In3AlAs2P2 in Amm2, 1 + 1 superlattice
functional: GGA-PBE
mean distance from As to its 4 nearest neighbours: 2.610 Å

trigonal ordered Zr0.5Ti0.5 in P-3m1, No. 164, 2/2 SL
functional: GGA-PBEsol
density: 5.906 g/cm³
mean distance to the nearest neighbour: 2.905 Å
lattice constant a: 3.037 Å
lattice constant c: 9.790 Å
mean distance from Zr to its 12 nearest neighbours: 3.079 Å
mean distance from Ti to its 12 nearest neighbours: 2.971 Å

ordered In0.5Ga0.5Se, freestanding sheet, bilayer, 180° twist, Se above a hollow site
functional: PBEsol+D3(BJ)
calculated band gap: 0.9 eV

MnFeCoNi2 in Pc, 2 + 2 superlattice
functional: GGA-PBE
density: 8.244 g/cm³
mean distance to the nearest neighbour: 2.478 Å
lattice constant a: 6.245 Å
lattice constant b: 5.138 Å
lattice constant c: 8.406 Å
β of the conventional cell: 120.9 °

tetragonal ordered EuS0.5Te0.5 in P4/mmm, No. 123
functional: r²SCAN+rVV10
remark: doubtful: it includes the strain energy of another functional's geometry
energy of formation: -2.1 eV per atom

InGaTe2, sheet, two layers, turned 180°, Te over a hollow
functional: PBE+D3
remark: doubtful
ionization potential: 5.0 eV

monoclinic AgCuPdSn in Pm, No. 6
functional: GGA-PBEsol
density: 10.38 g/cm³
mean distance to the nearest neighbour: 2.724 Å
lattice constant a: 5.027 Å
lattice constant b: 4.510 Å
lattice constant c: 5.598 Å
β of the conventional cell: 91.58 °

SnSb2Te4, freestanding sheet, 2L, θ = 180°, Te atop Sb
functional: r²SCAN
remark: doubtful
electron affinity: 4.2 eV

BiSbSTe2, freestanding sheet, two monolayers stacked with a 180° twist, tellurium above tellurium
functional: RPBE+D3
remark: doubtful
electron affinity: 4.3 eV

Th2P2SeS in P21/m, 2 + 2 superlattice
functional: GGA-PBEsol
energy of formation: -1.6 eV per atom

tungsten disulfide, freestanding sheet, two monolayers stacked with a 180° twist, sulfur above sulfur
functional: LDA
electron affinity: 4.1 eV

tetragonal Cs2CdPbBr6 in P4/mmm, No. 123, 1/1 SL
functional: MS2
remark: doubtful: it includes the strain energy of another functional's geometry
energy of formation: -1.4 eV per atom